Computed values

OH-terminated amorphous SiO₂ (4.1 OH nm⁻²), band of the O-H stretch of OH bonded to Si (2 modes per cell) at the reacting site before the step O-H* + SiHCl3 → O-SiHCl2* + HCl, cell area 1.5 nm² by rev-vdW-DF2 (remark: not checked against measurements; one small patch, and a learned potential made the glass) -> infrared intensity (per cell, field normal to the surface) 61 km/mol
Ge (001) (2×1 phase, H-capped elsewhere), band of the rock of SiH3 bonded to Ge (4 modes per cell) at the reacting site after the step Si2H6(g) → SiH3* + SiH3* (at the two atoms of one dimer (bare Ge and bare Ge)), cell area 2.6 nm² by r2SCAN+rVV10 (remark: not checked against measurements; this method's intensities are noisy on Si and Ge, and weak ones by twofold or more; the product may have lower forms) -> infrared intensity (per cell, field normal to the surface) 1.0 km/mol